Computed values

Q: What does r2SCAN+rVV10 give for monolayer SnS2 on a polar monolayer of α-In2Se3-type In2Te3 (2×2 on √3×√3 cells, rotated by 30°, the polar layer strained to fit, the polar layer's dipole away from SnS2, which lies on its sixfold side) (remark: not checked against measurements)?
A: The binding energy between the layers is 12.40 meV/Å^2, the spacing of the atomic planes bounding the van der Waals gap is 3.550 angstrom, the electrostatic potential step ΔV (upper minus lower vacuum) is -1.048 V and the Δne (polar layer → SnS2) is 1.23 ×10¹² cm⁻².

Task: estimate the r2SCAN+rVV10 result for a bilayer of WSiGeN4 (N-Ge-N-W-N-Si-N from the bottom) on MoSi2N4 sliding from AbBcBbA BaAcAaB to AbBcBbA CbBaBbC stacking (site order bottom to top, uppercase = anion, coherently strained layers) (remark: not checked against measurements).
Answer: interlayer binding energy (in AbBcBbA BaAcAaB stacking) 29.56 meV/Å², sliding barrier (out of AbBcBbA BaAcAaB stacking) 40.38 meV per unit cell, sliding barrier per area (out of AbBcBbA BaAcAaB stacking) 5.480 meV/Å², sliding barrier (out of AbBcBbA CbBaBbC stacking) 1.28 meV per unit cell and peak interlayer shear stress (out of AbBcBbA BaAcAaB stacking) 1161 MPa

Task: estimate the DFT-LDA result for two WSSe layers sliding from AbA BcB to AbA CaC stacking, the top one Se-W-S and the bottom one S-W-Se from below (strain: -2% biaxial, stacking order: bottom → top, anions: uppercase) (remark: not checked against measurements; the LDA lacks long-range dispersion).
Answer: binding energy between the layers 11.81 meV/Å^2

Task: estimate the r2SCAN+rVV10 result for a bilayer of GaSe-type GaInS2 (S-Ga-In-S from the bottom) on GaSe sliding from AbbA BccB to AbbA CaaC stacking (site order bottom to top, uppercase = anion, coherently strained layers) (remark: not checked against measurements).
Answer: interlayer binding energy (in AbbA BccB stacking) 14.97 meV/Å², sliding barrier (out of AbbA BccB stacking) 15.44 meV per unit cell, sliding barrier per area (out of AbbA BccB stacking) 1.281 meV/Å² and sliding barrier (out of AbbA CaaC stacking) 14.72 meV per unit cell

Task: estimate the rev-vdW-DF2 result for a 5-layer stack of BN in Ab Bc Ab Ca Ac stacking (sites lettered from the bottom, anions in capitals) (remark: not checked against measurements; this method probably binds layers somewhat too strongly).
Answer: interlayer binding energy per unit area per interface 21.28 meV/Å^2

Q: What does rev-vdW-DF2 give for a bilayer of SnSSe (S-Sn-Se from the bottom) on PtSe2 sliding from AbC AbC to AbC BcA stacking (sites lettered from the bottom, anions in capitals, strained to a common lattice) (remark: not checked against measurements; sensitive to the choice of valence shells)?
A: The interlayer binding energy in AbC AbC stacking is 20.39 meV/Å^2, the barrier for layer sliding away from the AbC AbC registry is 34.78 meV per unit cell, the areal energy barrier to sliding, leaving the AbC AbC stacking configuration is 2.880 meV/Å^2, the sliding barrier relative to AbC BcA stacking is 20.84 meV per unit cell and the ideal interlayer shear strength for sliding from AbC AbC stacking is 674 MPa.

Task: estimate the optB86b-vdW result for a bilayer of PtSSe (Se-Pt-S from the bottom) on H-MoTe2 sliding from AbA BcA to AbA CaB stacking (site order bottom to top, uppercase = anion, coherently strained layers) (remark: not checked against measurements; sensitive to the choice of valence shells).
Answer: interlayer binding energy (in AbA BcA stacking) 23.60 meV/Å², sliding barrier (out of AbA BcA stacking) 23.29 meV per unit cell, sliding barrier per area (out of AbA BcA stacking) 2.112 meV/Å², sliding energy barrier from AbA CaB stacking 20.51 meV per unit cell and peak interlayer shear stress (out of AbA BcA stacking) 521 MPa

Q: What does r2SCAN+rVV10 give for an antiparallel bilayer of GaSe-type InTe sliding from AbbA BaaB to AbbA CbbC stacking (stacking listed bottom to top, anions in uppercase) (remark: not checked against measurements)?
A: The interlayer binding energy (in AbbA CbbC stacking) is 14.12 meV/Å², the energy barrier for layer sliding from AbbA CbbC stacking is 22.12 meV per unit cell, the sliding barrier per area (out of AbbA CbbC stacking) is 1.383 meV/Å², the sliding energy barrier per cell from AbbA BaaB stacking is 21.56 meV per unit cell and the peak interlayer shear stress (out of AbbA CbbC stacking) is 294 MPa.

Task: estimate the rev-vdW-DF2 result for a parallel MgBr2 (top)/HfSe2 (bottom) bilayer along the AbC AbC → AbC BcA sliding path (site order bottom to top, uppercase = anion, coherently strained layers) (remark: not checked against measurements; sensitive to the choice of valence shells).
Answer: interlayer binding energy in AbC AbC stacking 15.40 meV/Å^2, barrier for layer sliding away from the AbC AbC registry 17.77 meV per unit cell, areal energy barrier to sliding, leaving the AbC AbC stacking configuration 1.445 meV/Å^2, sliding barrier relative to AbC BcA stacking 6.80 meV per unit cell and ideal interlayer shear strength for sliding from AbC AbC stacking 299 MPa

Task: estimate the rev-vdW-DF2 result for a bilayer of ZrSSe (S-Zr-Se from the bottom) on HfSe2 sliding from AbC AbC to AbC BcA stacking (sites lettered from the bottom, anions in capitals, strained to a common lattice) (remark: not checked against measurements; sensitive to the choice of valence shells).
Answer: interlayer binding energy in AbC AbC stacking 19.57 meV/Å^2, barrier for layer sliding away from the AbC AbC registry 33.41 meV per unit cell, areal energy barrier to sliding, leaving the AbC AbC stacking configuration 2.783 meV/Å^2, sliding barrier relative to AbC BcA stacking 2.51 meV per unit cell and ideal interlayer shear strength for sliding from AbC AbC stacking 492 MPa

Q: What does DFT-LDA give for a 4-layer stack of GaSe in AbbA BccB CbbC AccA stacking (sites lettered from the bottom, anions in capitals) (remark: not checked against measurements; the LDA lacks long-range dispersion)?
A: The interlayer binding energy per unit area per interface is 8.85 meV/Å^2.

Q: What does optB86b-vdW give for a vertical stack of monolayer MoS2 (top) and polar monolayer CuBiP2S6 (bottom) (2×2 on 1×1, polar layer lattice-matched by strain and polarized toward MoS2, contact on its copper side) (remark: not checked against measurements; this method probably binds layers somewhat too strongly)?
A: The binding energy between the layers is 20.96 meV/Å^2.